Calculated properties

[r2SCAN] Al4Si4C7 [R-3m]: ρ = 3.10 g/cc, formation energy ΔE_cp relative to the most competing phases = 75 meV per atom, cohesive energy = 5.94 eV/atom
[r2SCAN] NaPaRu8P24 [Pm-3]: ρ = 5.76 g/cc, cohesive energy = 4.74 eV/atom, density of states at the Fermi level = 0.073 per eV per atom
[r2SCAN] BaLaGe6 [P-6m2]: ρ = 6.23 g/cc, cohesive energy = 4.06 eV/atom, density of states at the Fermi level = 0.421 per eV per atom
[r2SCAN+rVV10] Be5Te4S [C2]: ρ = 4.74 g/cc, formation energy ΔE_cp relative to the most competing phases = 43 meV per atom, cohesive energy = 3.83 eV/atom
[r2SCAN] ErScSeS2 [Pnma]: ρ = 5.31 g/cc, formation energy ΔE_cp relative to the most competing phases = 26 meV per atom
[r2SCAN] Sc6As5Se [C2/m]: ρ = 4.89 g/cc, formation energy ΔE_cp relative to the most competing phases = -4 meV per atom, cohesive energy = 5.09 eV/atom, density of states at the Fermi level = 0.19 per eV per atom
[r2SCAN+rVV10] MgCdI4 [I-4]: ρ = 4.42 g/cc, formation energy ΔE_cp relative to the most competing phases = 53 meV per atom, cohesive energy = 2.41 eV/atom
[r2SCAN] ScCu3Al2 [P63/mmc]: ρ = 5.53 g/cc, formation energy ΔE_cp relative to the most competing phases = 36 meV per atom, cohesive energy = 4.18 eV/atom, density of states at the Fermi level = 0.26 per eV per atom